Simulation summary

TiSe [P-6m2] by PET-OMat-S (machine-learned potential) -> elastic constant C44 109.6 GPa, isotropic Poisson ratio (VRH) 0.207, longitudinal wave speed cL in a polycrystal 5.911 km s⁻¹, aggregate shear-wave velocity VS 3.591 km s⁻¹, elastic Debye temperature θD 457.0 K
Sr2Sc2O5 [P4/mmm] by DD-RSH-CAM -> strong-absorption edge at α = 10 × 10⁴ cm⁻¹ 6.969 eV, optical reflectivity at a wavelength of 589 nm 8.987 %, index of refraction at 589 nm 1.856, extinction coefficient at 589 nm 0.000, index of refraction at 193 nm 2.273, extinction coefficient at 193 nm 0.079
ScIn2YN4 [Pmm2], fixed ScGa2YN4 cell by hybrid DFT (HSE06) -> computed electronic band gap 2.28 eV
CoAu5In2Bi2 [P3m1], at p = 2 GPa by DFT (r2SCAN) -> lattice parameter a 4.470 angstrom, c 12.36 angstrom, crystallographic density Dx 13.14 g/cm3, mean nearest-neighbor separation 2.738 angstrom, distance from gold to the closest atom in its first coordination shell 2.727 angstrom, distance from Au to its farthest first-shell neighbor 3.489 angstrom
AuCuHgSnTe4 [I-4] by SevenNet-0 (machine-learned potential) -> lowest optical phonon frequency at Γ (imaginary shown as negative) 28.73 cm⁻¹
K4Te3Se [Pm] by DFT (r2SCAN) -> direction-averaged hole mass mh (harmonic mean) 0.619 m_e, median ħω of optical transitions 4.684 eV
Ba2ZrS2Te2 [I4/mmm], ε_[001] = +1.5%, uniaxial by DFT (r2SCAN) -> E_strain 1.408 meV/atom, uniaxial normal stress (compression negative) 0.989 GPa
InGeP [P63mc] by DFT (r2SCAN) (remark: doubtful) -> volume per atom 22.2 Å^3/atom
Ti4S3SeTe4 [P3m1] by vdW-DF2 -> volume per atom 26.6 Å^3/atom
Sc2Zn2O5 [P-3m1] by rev-vdW-DF2 -> lowest optical phonon frequency at Γ (imaginary shown as negative) 51.94 cm⁻¹
CuCAsS [R3m] by PET-OMat-S (machine-learned potential) -> heat of formation 0.66 eV atom⁻¹
La2S2HF [P-6m2] by hybrid DFT (HSE06) -> computed electronic band gap 2.88 eV
ScCoC [P42/mmc], ferromagnetic (100) sheets with alternating magnetization by DFT-LDA (remark: doubtful) -> total magnetic moment per atom 0.00 μB/atom
Hf6SnBi2 [P-62m], 42% unlike-species pairs, P-62m ordering by hybrid DFT (HSE06) (remark: doubtful: it includes the strain energy of another functional's geometry) -> heat of formation -0.21 eV atom⁻¹
Y2Pt2In [P4/mbm], (001) biaxial strain, ε = +1.5% by DFT (r2SCAN) -> volume per atom 22.3 Å^3/atom
In4GaScN6 [Pmm2] by DFT (r2SCAN) -> computed smallest direct gap 0.831 eV
Kr [Im-3m] by MACE-MPA-0+D3(BJ) (machine-learned potential) -> B0 2 GPa [experiment: Kr (solid, Fm-3m): bulk modulus = 3.45 GPa (0 K, zero-temperature value)]
In5Ga3Te4Se4 [P3m1], -1.5% biaxial strain in the (0001) plane, other dimensions held by HSE06+D3 -> mean nearest-neighbor separation 2.640 angstrom, distance from gallium to the closest atom in its first coordination shell 2.538 angstrom, distance from Ga to its farthest first-shell neighbor 2.647 angstrom
CsIF6 [R-3m] by MS2 -> median ħω of optical transitions 8.110 eV
MnB [Cmcm], +2% biaxial strain in the (001) plane by HISS -> computed electronic band gap 0.00 eV [experiment: unstrained MnB (Pnma): band gap = 0 eV (a metal, no gap)]
GaAl4BP6 [Cm] by MACE-MPA-0 (machine-learned potential) -> VRH shear modulus G 40.62 GPa, Hill-averaged Young's modulus 105.8 GPa, isotropic Poisson ratio (VRH) 0.302, empirically predicted hardness HV 6.134 GPa, longitudinal wave speed cL in a polycrystal 7.312 km s⁻¹, aggregate shear-wave velocity VS 3.897 km s⁻¹
LaNiRuGe2 [P4/nmm], on the lattice of LaNiRuSn2 by DFT (r2SCAN) -> computed electronic band gap 0.00 eV
Ta2VW3 [P4/mmm] by mBEEF (remark: doubtful: it includes the strain energy of another functional's geometry) -> heat of formation -0.08 eV atom⁻¹
CsKCuBrCl6 [I-4m2] by DFT (PBEsol) -> volume per atom 28.4 Å^3/atom
MgAuZn2Ge [I4mm] by hybrid DFT (HSE06) -> heat of formation -0.18 eV atom⁻¹
MnNiTe2O8 [P-3m1] by rev-vdW-DF2+U+SOC -> maximum spin magnetic moment on a single atom 3.131 μB, maximum absolute m_orb over all atomic sites 0.034 μB
CdZnTe2 [R3m], (0001) biaxial strain, ε = -3% by HSE06@PBE -> computed smallest direct gap 1.560 eV
Mn2IrN [P-6m2] by PBEsol+DMFT -> computed electronic band gap 0.00 eV
AlOCl, atomically thin sheet by DFT (PBEsol) -> ionization potential (IP) 7.84 eV
ScAs [P63/mmc], fixed ScSb cell by PET-OMat-S (machine-learned potential) -> elastic constant C44 27.43 GPa, isotropic Poisson ratio (VRH) 0.088, longitudinal wave speed cL in a polycrystal 4.205 km s⁻¹, aggregate shear-wave velocity VS 2.827 km s⁻¹, elastic Debye temperature θD 309.4 K
BaSrGeS4 [P21/m], ε_[100] = -2.4%, uniaxial by DFT (r2SCAN) -> direction-averaged hole mass mh (harmonic mean) 0.734 m_e, E_strain 1.956 meV/atom, uniaxial normal stress (compression negative) -0.882 GPa
Mg2Cd2TeSe3 [Pm] by r2SCAN+D3(BJ)-ATM (remark: doubtful: it includes the strain energy of another functional's geometry) -> heat of formation -1.01 eV atom⁻¹